| crystal | space group | method | bulk elastic modulus [GPa] |
|---|---|---|---|
| SrCaF2 | R-3m | PBEsol | 45 |